Simulation summary

Q: What does LAK give for Ge3Bi2S6 [R3m] (at 0.5 GPa)?
A: The average DOS within approximately ±0.4 eV of the Fermi level is 0.173 states/eV per atom.

Task: estimate the PBEsol result for tetragonal BaSrCo₄P₈ [No. 123] (at 6 GPa).
Answer: average DOS within approximately ±0.4 eV of the Fermi level 0.545 states/eV per atom